SiMe3Cl adsorbed on GaN(0001), with three F for every four top Ga atoms (associative (non-dissociative) adsorption at 0.95 nm⁻²) was studied in r²SCAN+rVV10 (remark: the slab has an unscreened polarization field; at best metastable, as a reacted form is lower in r2SCAN+rVV10; a bond of the surface opens), where its d_min(Cl_ads-Ga_surf) equals 2.35 angstrom, its d_min(C_ads-Ga_surf) equals 2.32 angstrom, its largest-magnitude change in Si-Cl bond length on adsorption (signed) equals 0.132 angstrom, its largest-magnitude change in Si-C bond length on adsorption (signed) equals 0.030 angstrom and its largest-magnitude change in C-H bond length on adsorption (signed) equals 0.014 angstrom.